Calculated properties

When an O atom (bonded to 2 In and 1 Zn; 3.20 Å from the defect) at an O vacancy (charge 0; the missing O was bonded to 4 In; nearest metals In at 2.0 Å, In at 2.1 Å, In at 2.5 Å, In at 2.5 Å and Ga at 3.5 Å) in reduced-density amorphous InGaZnO4 (ρ = 5.53 g cm⁻³) is calculated with LAK on r2SCAN geometries (remark: such values missed their lab check; a learned potential made the glass), the nuclear quadrupole coupling constant C_Q of ¹⁷O is 4.43 MHz.